Simulation summary

Within revPBE+D3(BJ), AlGaH6 (Imma) is found to have a bulk modulus of 32 GPa.
La4HfZr3O14 (R-3m) was studied in GGA-PBE, where its bulk modulus equals 158 GPa.
Ag3Cl2F (I4/mmm) was studied in GGA-PBE, where its bulk modulus equals 42 GPa.
ZrRuNiSi2 (I-4m2) was studied in SevenNet-0 (machine-learned potential), where its bulk modulus equals 171 GPa.
Within MACE-MPA-0 (machine-learned potential), RbBiO3 (Pm-3m) is found to have a bulk modulus of 71 GPa.
PdNiSi2 (Pmn21) was studied in SevenNet-0 (machine-learned potential) (remark: doubtful: it relaxed to a cell whose proportions differ from the given one's by over 8%), where its bulk modulus equals 150 GPa.
Ga3Sc2AlP5N (P31m) was studied in MACE-MPA-0 (machine-learned potential), where its bulk modulus equals 67 GPa.
ZrTaC2 (P4/mmm) was studied in PET-OMAD-S (machine-learned potential), where its bulk modulus equals 262 GPa.
Within PET-OMat-S (machine-learned potential), Co2Pt3CuAl6 (Pmm2) is found to have a bulk modulus of 166 GPa.
Within PET-OMat-S (machine-learned potential), Cd5S3SeTe (R3m) is found to have a bulk modulus of 46 GPa.
Ta3Nb3C2N (P3) was studied in PET-MAD-S 1.6 (machine-learned potential), where its bulk modulus equals 235 GPa.
Pt2SSe2Te (Pm) was studied in PBE+D3(BJ), where its bulk modulus equals 66 GPa.
HfZrTiGeO8 (I-4) was studied in MACE-MPA-0 (machine-learned potential), where its bulk modulus equals 198 GPa.
face-centered cubic Ac was studied in PET-OMat-S (machine-learned potential), where its bulk modulus equals 21 GPa.
Al5InP3As3 (P1) was studied in PET-OMAD-S (machine-learned potential), where its bulk modulus equals 72 GPa.
Ga4PAs2Sb (Cm) was studied in PET-OMAD-S (machine-learned potential), where its bulk modulus equals 62 GPa.